Calculated properties

* Li₅ScPd₆ (Cmmm): DFT (r2SCAN) optical dielectric constant (real part, 633 nm) -5.9, imaginary part of the dielectric constant at a wavelength of 633 nm 19
* Y₂PdSe (Cmcm): DFT (r2SCAN) optical dielectric constant (real part, 633 nm) 0.32, imaginary part of the dielectric constant at a wavelength of 633 nm 9.4
* YAg₄Ga₂ (Cmmm): DFT (r2SCAN) optical dielectric constant (real part, 633 nm) -11, imaginary part of the dielectric constant at a wavelength of 633 nm 12
* ScZr (C2/m): DFT (r2SCAN) optical dielectric constant (real part, 633 nm) 1.9, imaginary part of the dielectric constant at a wavelength of 633 nm 27
* CaPd₂P (Cmcm): DFT (r2SCAN) optical dielectric constant (real part, 633 nm) -1.5, imaginary part of the dielectric constant at a wavelength of 633 nm 12
* TaNi₃Pd₂ (Cmmm): DFT (r2SCAN) optical dielectric constant (real part, 633 nm) -4.2, imaginary part of the dielectric constant at a wavelength of 633 nm 30
* TiAuZn (P6̄2m): DFT (r2SCAN) optical dielectric constant (real part, 633 nm) -3.5, imaginary part of the dielectric constant at a wavelength of 633 nm 26
* Sr₂Pd₃AgSb₄ (P4̄m2): DFT (r2SCAN) optical dielectric constant (real part, 633 nm) -5.5, imaginary part of the dielectric constant at a wavelength of 633 nm 6.8
* TaSiAs (P4/nmm): DFT (r2SCAN) optical dielectric constant (real part, 633 nm) 17, imaginary part of the dielectric constant at a wavelength of 633 nm 17
* Ba2Sr4As3F2 (I4/mmm): r2SCAN+rVV10 optical dielectric constant (real part, 633 nm) 8.2, imaginary part of the dielectric constant at a wavelength of 633 nm 2.0
* YPd₄GaAl₂ (R3̄m): DFT (r2SCAN) optical dielectric constant (real part, 633 nm) -13, imaginary part of the dielectric constant at a wavelength of 633 nm 10
* Ca2Rh2Ga3 (C2/m): DFT (r2SCAN) optical dielectric constant (real part, 633 nm) -2.1, imaginary part of the dielectric constant at a wavelength of 633 nm 12
* SmGa (Cmcm): DFT (r2SCAN) optical dielectric constant (real part, 633 nm) 3.0, imaginary part of the dielectric constant at a wavelength of 633 nm 14
* Mg₂Ni₃Zn (P6₃/mmc): DFT (r2SCAN) optical dielectric constant (real part, 633 nm) -11, imaginary part of the dielectric constant at a wavelength of 633 nm 17
* Ca₅Pd₂Ag₂ (Cmce): DFT (r2SCAN) optical dielectric constant (real part, 633 nm) -7.3, imaginary part of the dielectric constant at a wavelength of 633 nm 11
* Y2ScCu4Si4 (Immm): DFT (r2SCAN) optical dielectric constant (real part, 633 nm) 4.6, imaginary part of the dielectric constant at a wavelength of 633 nm 21
* CaIr₄Si₂ (P4₂/mnm): DFT (r2SCAN) optical dielectric constant (real part, 633 nm) 7.9, imaginary part of the dielectric constant at a wavelength of 633 nm 21
* La₄CoIn₃ (P4/mmm): DFT (r2SCAN) optical dielectric constant (real part, 633 nm) -0.77, imaginary part of the dielectric constant at a wavelength of 633 nm 26
* Ca2Mg3Au2In (Cm): DFT (r2SCAN) optical dielectric constant (real part, 633 nm) -6.0, imaginary part of the dielectric constant at a wavelength of 633 nm 16
* Ag2In (I4/mmm): DFT (r2SCAN) optical dielectric constant (real part, 633 nm) -13, imaginary part of the dielectric constant at a wavelength of 633 nm 12
* BaAuAl₂ (R3m): DFT (r2SCAN) optical dielectric constant (real part, 633 nm) -0.43, imaginary part of the dielectric constant at a wavelength of 633 nm 8.7
* Pd2BiSb (Pbcm): DFT (r2SCAN) optical dielectric constant (real part, 633 nm) -16, imaginary part of the dielectric constant at a wavelength of 633 nm 14
* SrZnAl₃ (I4mm): DFT (r2SCAN) optical dielectric constant (real part, 633 nm) 3.6, imaginary part of the dielectric constant at a wavelength of 633 nm 29
* Ti₂RuAl₃ (P6₃/mmc): DFT (r2SCAN) optical dielectric constant (real part, 633 nm) -4.6, imaginary part of the dielectric constant at a wavelength of 633 nm 21